Relaxed structures from a DFT study of these cases:
- the reaction Pd* + PEt3(g) → Pd(PEt3)* at a top Pd atom (originally bonded to 4 Cl) on α-PdCl2(110)
- the reaction Pd(PEt3)* + 2 Cl* → Pd vacancy + PdCl2(PEt3)(g) at a top Pd atom (originally bonded to 4 Cl) on α-PdCl2(110)
- the reaction Pd* + 2 Cl* → Pd vacancy + PdCl2(g) at a top Pd atom (originally bonded to 4 Cl) on α-PdCl2(110)
- the reaction Pd* + 2 Cl* + PEt3(g) → Pd vacancy + PdCl2(PEt3)(g) at a top Pd atom (originally bonded to 4 Cl) on α-PdCl2(110)
- the vacancy left by removing a top Pd atom (originally bonded to 4 Cl) and 2 Cl on α-PdCl2(110)
- the etch reaction PdCl2(s) + PEt3(g) → PdCl2(PEt3)(g) of bulk PdCl2 (Pnnm)
- a top Pd atom (originally bonded to 4 Cl) carrying 1 PEt3 on α-PdCl2(110)

They can include metastable forms and reference structures, such as a clean host or a free molecule. Learned potentials proposed many of the starting structures, and made any amorphous part.

A slab (C6Cl48H15PPd24), relaxed in r2SCAN+rVV10 with the first 20 atoms held:
94
Lattice="13.2985 0 0 6.4494 11.6299 0 0 0 30" pbc="T T F"
Cl 9.604 1.729 6
Cl 7.892 4.637 6
Cl 6.179 7.544 6
Cl 17.766 10.452 6
Cl 6.134 1.641 6.928
Cl 4.422 4.548 6.93
Cl 16.008 7.456 6.928
Cl 14.296 10.364 6.93
Pd 11.44 0.853 7.105
Pd 3.921 2.296 7.088
Pd 9.727 3.76 7.105
Pd 15.507 5.203 7.088
Pd 8.015 6.668 7.105
Pd 13.795 8.111 7.088
Pd 6.303 9.575 7.104
Pd 12.083 11.018 7.088
Cl 3.413 0.039 7.16
Cl 1.701 2.946 7.162
Cl 13.287 5.854 7.16
Cl 11.575 8.761 7.162
Cl 11.595 2.899 8.161
Cl 9.872 5.806 8.171
Cl 8.166 8.714 8.169
Cl 6.463 11.628 8.157
Cl 8.555 1.109 9.524
Cl 5.132 6.908 9.536
Cl 16.735 9.839 9.501
Cl 6.825 4.001 9.555
Cl 14.982 6.862 10.285
Cl 5.113 1.04 10.466
Cl 3.403 3.959 10.535
Pd 14.48 4.615 10.546
Pd 12.766 7.506 10.521
Cl 13.272 9.766 10.455
Pd 10.421 0.248 10.591
Pd 2.9 1.703 10.621
Pd 8.691 3.142 10.621
Cl 12.253 5.246 10.577
Pd 6.977 6.043 10.632
Pd 5.281 8.962 10.595
Pd 11.057 10.415 10.597
Cl 10.553 8.159 10.749
Cl 8.844 11.077 10.734
Cl 13.994 2.369 10.784
Cl 10.556 2.288 11.689
Cl 8.824 5.171 11.736
Cl 7.12 8.086 11.705
Cl 18.734 11.013 11.653
Cl 15.671 9.27 12.946
Cl 7.473 0.509 12.992
Cl 4.009 6.308 13.002
Cl 5.694 3.375 13.053
Cl 13.84 6.416 13.511
Cl 12.171 9.128 13.933
Cl 4.064 0.37 14.148
Cl 12.956 1.728 14.096
Pd 7.572 2.529 14.103
Pd 5.842 5.426 14.102
Pd 11.708 6.862 14.119
Pd 17.479 8.362 14.053
Pd 9.966 9.749 14.149
Pd 15.789 11.287 14.052
Cl 7.748 10.42 14.175
Pd 1.849 1.036 14.271
Cl 9.482 7.506 14.485
Cl 2.444 3.207 14.827
Cl 11.349 4.676 14.809
Pd 13.52 3.864 15.136
Cl 9.411 1.662 15.216
Cl 5.953 7.445 15.234
Cl 17.598 10.38 15.184
Cl 7.63 4.528 15.272
H 15.123 7.166 15.71
H 16.244 5.83 15.764
C 15.531 6.396 16.37
H 12.435 6.905 16.564
P 14.143 5.272 16.743
H 16.974 7.714 17.251
H 14.075 2.264 17.441
C 12.84 6.352 17.42
H 11.255 4.874 17.593
C 16.215 7.008 17.591
H 2.49 4.003 17.885
C 14.74 4.214 18.116
H 13.353 7.083 18.054
C 11.728 5.651 18.193
H 16.715 6.256 18.202
H 15.517 7.558 18.224
C 13.978 2.906 18.317
H 12.916 3.069 18.491
H 10.958 6.375 18.462
H 14.727 4.829 19.022
H 12.102 5.203 19.114
H 14.384 2.369 19.176

A slab (C6Cl48H15PPd24), relaxed in r2SCAN+rVV10 with the first 20 atoms held:
94
Lattice="13.2985 0 0 6.4494 11.6299 0 0 0 30" pbc="T T F"
Cl 9.604 1.729 6
Cl 7.892 4.637 6
Cl 6.179 7.544 6
Cl 17.766 10.452 6
Cl 6.134 1.641 6.928
Cl 4.422 4.548 6.93
Cl 16.008 7.456 6.928
Cl 14.296 10.364 6.93
Pd 11.44 0.853 7.105
Pd 3.921 2.296 7.088
Pd 9.727 3.76 7.105
Pd 15.507 5.203 7.088
Pd 8.015 6.668 7.105
Pd 13.795 8.111 7.088
Pd 6.303 9.575 7.104
Pd 12.083 11.018 7.088
Cl 3.413 0.039 7.16
Cl 1.701 2.946 7.162
Cl 13.287 5.854 7.16
Cl 11.575 8.761 7.162
Cl 11.596 2.901 8.161
Cl 9.873 5.804 8.173
Cl 8.172 8.719 8.16
Cl 6.465 11.628 8.154
Cl 8.537 1.108 9.502
Cl 6.798 4.001 9.543
Cl 5.128 6.918 9.499
Cl 16.717 9.84 9.482
Cl 14.977 6.867 10.362
Cl 13.258 9.765 10.412
Cl 5.104 1.038 10.483
Cl 3.395 3.956 10.492
Pd 12.758 7.508 10.548
Pd 10.404 0.251 10.57
Pd 2.891 1.701 10.612
Pd 8.668 3.141 10.6
Pd 14.477 4.615 10.569
Pd 6.965 6.049 10.605
Pd 5.272 8.97 10.564
Pd 11.044 10.413 10.583
Cl 13.983 2.365 10.742
Cl 12.255 5.252 10.691
Cl 10.538 8.155 10.699
Cl 8.833 11.077 10.753
Cl 18.718 11.015 11.633
Cl 10.535 2.292 11.664
Cl 8.801 5.165 11.719
Cl 7.122 8.102 11.658
Cl 4.031 6.335 12.933
Cl 15.67 9.293 12.911
Cl 7.461 0.515 12.973
Cl 5.67 3.372 13.043
Cl 13.898 6.534 13.725
Cl 12.109 9.138 13.836
Cl 12.91 1.76 14.029
Pd 17.481 8.381 14.008
Pd 15.778 11.299 14.033
Pd 7.55 2.531 14.09
Pd 5.841 5.437 14.06
Pd 9.907 9.738 14.104
Cl 4.01 0.355 14.167
Pd 1.795 1.034 14.193
Pd 11.701 6.879 14.152
Cl 7.691 10.412 14.232
Cl 9.44 7.475 14.328
Cl 2.424 3.224 14.529
Cl 11.37 4.717 14.97
Pd 13.548 3.858 15.111
Cl 5.99 7.477 15.146
Cl 9.392 1.67 15.202
Cl 17.577 10.381 15.172
Cl 7.598 4.526 15.264
H 16.024 6.197 15.486
H 3.308 4.918 16.528
C 15.97 5.806 16.505
H 13.601 7.499 16.479
P 14.254 5.23 16.727
H 12.222 6.479 16.793
C 13.237 6.699 17.128
H 4.193 7.087 17.307
H 14.483 2.239 17.357
H 15.883 7.782 17.416
C 16.446 6.853 17.508
H 2.709 2.994 17.807
C 1.668 2.868 18.106
C 14.248 4.206 18.245
H 13.197 4.054 18.509
H 16.376 6.503 18.539
C 13.217 7.127 18.596
H 12.636 8.045 18.688
H 14.692 4.81 19.043
H 14.212 7.327 18.989
H 1.654 2.338 19.059
H 12.745 6.375 19.228

A slab (C6Cl48H15PPd24), relaxed in r2SCAN+rVV10 with the first 20 atoms held:
94
Lattice="13.2985 0 0 6.4494 11.6299 0 0 0 30" pbc="T T F"
Cl 9.604 1.729 6
Cl 7.892 4.637 6
Cl 6.179 7.544 6
Cl 17.766 10.452 6
Cl 6.134 1.641 6.928
Cl 4.422 4.548 6.93
Cl 16.008 7.456 6.928
Cl 14.296 10.364 6.93
Pd 11.44 0.853 7.105
Pd 3.921 2.296 7.088
Pd 9.727 3.76 7.105
Pd 15.507 5.203 7.088
Pd 8.015 6.668 7.105
Pd 13.795 8.111 7.088
Pd 6.303 9.575 7.104
Pd 12.083 11.018 7.088
Cl 3.413 0.039 7.16
Cl 1.701 2.946 7.162
Cl 13.287 5.854 7.16
Cl 11.575 8.761 7.162
Cl 9.896 5.818 8.145
Cl 11.594 2.901 8.163
Cl 8.169 8.715 8.165
Cl 6.454 11.622 8.168
Cl 8.53 1.105 9.512
Cl 6.861 4.036 9.458
Cl 5.102 6.931 9.513
Cl 16.69 9.822 9.518
Cl 5.106 1.033 10.4
Cl 3.41 3.94 10.389
Cl 14.99 6.857 10.457
Cl 13.269 9.764 10.495
Pd 10.384 0.237 10.593
Pd 2.892 1.69 10.564
Pd 8.699 3.161 10.563
Pd 14.495 4.598 10.57
Pd 6.981 6.071 10.56
Pd 12.774 7.507 10.604
Pd 5.248 8.967 10.602
Pd 11.05 10.413 10.59
Cl 13.977 2.349 10.733
Cl 12.286 5.254 10.703
Cl 8.829 11.064 10.699
Cl 10.558 8.159 10.774
Cl 8.857 5.222 11.606
Cl 10.533 2.272 11.675
Cl 7.1 8.097 11.682
Cl 18.679 11.009 11.699
Cl 5.905 3.384 12.864
Cl 7.49 0.431 12.994
Cl 4.064 6.24 12.958
Cl 15.626 9.143 12.999
Cl 4.006 0.343 13.838
Cl 2.637 3.18 13.78
Pd 7.671 2.485 14.032
Cl 11.183 4.625 13.958
Pd 5.937 5.381 14.018
Pd 17.478 8.267 14.064
Pd 9.895 9.763 14.131
Pd 15.765 11.174 14.089
Pd 1.846 1.097 14.183
Pd 11.62 6.882 14.164
Cl 12.123 9.142 14.203
Cl 9.391 7.503 14.285
Cl 13.85 6.365 14.4
Cl 7.695 10.466 14.352
Cl 13.087 1.853 14.98
Pd 13.336 4.181 15.037
Cl 7.763 4.514 15.146
Cl 9.416 1.552 15.243
Cl 5.973 7.363 15.222
Cl 17.555 10.263 15.241
H 3.105 5.491 15.452
H 3.04 2.414 16.455
C 16.209 5.401 16.523
P 14.822 4.215 16.691
H 15.138 7.287 16.727
H 3.789 4.907 16.949
H 16.877 7.389 16.972
H 1.529 1.859 17.14
C 2.287 2.641 17.213
C 15.997 6.772 17.157
H 11.981 3.725 17.587
H 13.433 5.755 17.866
C 13.814 4.762 18.115
H 15.857 6.707 18.237
C 12.669 3.805 18.431
C 2.902 2.688 18.61
H 13.031 2.801 18.657
H 3.616 3.506 18.722
H 3.44 1.758 18.796
H 14.481 4.883 18.975
H 12.107 4.161 19.294
H 2.143 2.792 19.385

A slab (C6Cl48H15PPd24), relaxed in r2SCAN+rVV10 with the first 20 atoms held:
94
Lattice="13.2985 0 0 6.4494 11.6299 0 0 0 30" pbc="T T F"
Cl 9.604 1.729 6
Cl 7.892 4.637 6
Cl 6.179 7.544 6
Cl 17.766 10.452 6
Cl 6.134 1.641 6.928
Cl 4.422 4.548 6.93
Cl 16.008 7.456 6.928
Cl 14.296 10.364 6.93
Pd 11.44 0.853 7.105
Pd 3.921 2.296 7.088
Pd 9.727 3.76 7.105
Pd 15.507 5.203 7.088
Pd 8.015 6.668 7.105
Pd 13.795 8.111 7.088
Pd 6.303 9.575 7.104
Pd 12.083 11.018 7.088
Cl 3.413 0.039 7.16
Cl 1.701 2.946 7.162
Cl 13.287 5.854 7.16
Cl 11.575 8.761 7.162
Cl 9.893 5.816 8.149
Cl 11.587 2.899 8.168
Cl 8.157 8.708 8.183
Cl 6.457 11.621 8.162
Cl 6.894 4.05 9.483
Cl 16.739 9.835 9.522
Cl 8.545 1.102 9.556
Cl 5.102 6.918 9.586
Cl 3.404 3.941 10.317
Cl 5.108 1.036 10.431
Pd 2.887 1.689 10.522
Pd 14.489 4.596 10.522
Cl 14.987 6.859 10.466
Cl 13.268 9.762 10.487
Pd 10.41 0.239 10.623
Cl 13.964 2.344 10.601
Pd 8.715 3.16 10.605
Pd 6.989 6.067 10.621
Pd 12.769 7.506 10.602
Pd 5.266 8.965 10.649
Pd 11.05 10.414 10.598
Cl 12.281 5.25 10.699
Cl 8.83 11.065 10.721
Cl 10.551 8.16 10.771
Cl 8.879 5.222 11.648
Cl 10.536 2.26 11.729
Cl 18.721 11.02 11.717
Cl 7.079 8.076 11.784
Cl 5.888 3.411 12.874
Cl 7.445 0.428 13.041
Cl 15.666 9.181 12.968
Cl 3.986 6.209 13.074
Cl 2.455 3.102 13.55
Cl 3.958 0.321 13.864
Cl 11.244 4.578 14.004
Pd 7.633 2.488 14.066
Pd 5.897 5.38 14.081
Cl 13.904 6.327 14.131
Pd 11.663 6.846 14.128
Pd 17.447 8.267 14.12
Cl 12.14 9.115 14.118
Pd 15.747 11.188 14.109
Pd 9.912 9.736 14.24
Pd 1.814 1.07 14.309
Cl 9.441 7.471 14.43
Cl 7.741 10.437 14.681
Pd 13.441 4.233 15.046
Cl 7.764 4.527 15.155
Cl 17.565 10.295 15.235
Cl 9.352 1.543 15.303
Cl 13.162 1.913 15.293
H 4.229 3.365 15.382
Cl 5.867 7.319 15.358
H 16.342 6.043 15.862
C 4.251 3.24 16.463
H 14.242 7.354 16.584
H 2.415 2.101 16.651
H 4.86 2.361 16.68
P 14.907 4.351 16.719
C 15.857 5.908 16.834
H 4.75 4.105 16.904
C 2.849 3.033 17.025
C 15.087 7.158 17.244
H 15.753 8.022 17.19
H 11.876 4.487 17.354
H 3.359 5.708 17.554
H 12.592 5.995 17.909
H 2.885 2.949 18.118
C 12.496 4.933 18.133
C 13.85 4.234 18.215
H 14.72 7.082 18.268
H 13.711 3.161 18.379
H 14.45 4.612 19.052
H 11.968 4.835 19.083

A molecule (C6Cl2H15PPd), relaxed in r2SCAN+rVV10:
25
C6Cl2H15PPd
Pd 1.669 -1.539 0.575
Cl 3.254 0.041 0.86
Cl 0.306 -3.35 0.425
P -0.022 -0.256 0.203
C 0.368 1.519 0.069
C 1.092 1.93 -1.208
C -1.216 -0.375 1.57
C -0.638 0.027 2.923
C -0.951 -0.708 -1.299
C -0.1 -1.184 -2.473
H -0.597 2.034 0.157
H 0.967 1.772 0.944
H 0.474 1.769 -2.092
H 2.024 1.376 -1.317
H 1.337 2.992 -1.164
H -2.073 0.252 1.298
H -1.548 -1.415 1.58
H -1.39 -0.097 3.702
H -0.315 1.069 2.934
H 0.222 -0.595 3.174
H -1.546 0.174 -1.564
H -1.639 -1.499 -0.992
H -0.739 -1.383 -3.335
H 0.415 -2.106 -2.206
H 0.647 -0.448 -2.766

A molecule (C6Cl2H15PPd), relaxed in r2SCAN+rVV10:
25
C6Cl2H15PPd
Pd -0.234 -1.717 -2.288
Cl -1.45 -0.324 -3.584
Cl 1.001 -3.335 -1.286
P 0.094 -0.372 -0.635
C 1.838 0.152 -0.689
C 2.276 1.193 0.339
C -0.975 1.11 -0.675
C -1.161 1.84 0.655
C -0.18 -1.168 0.976
C -1.551 -1.828 1.082
H 2.012 0.511 -1.707
H 2.404 -0.778 -0.59
H 3.354 1.342 0.265
H 1.8 2.157 0.165
H 2.057 0.88 1.36
H -0.553 1.759 -1.446
H -1.935 0.782 -1.074
H -0.22 2.144 1.11
H -1.755 2.74 0.487
H -1.7 1.225 1.376
H -0.046 -0.401 1.744
H 0.613 -1.908 1.086
H -1.634 -2.639 0.358
H -2.361 -1.122 0.893
H -1.693 -2.243 2.08
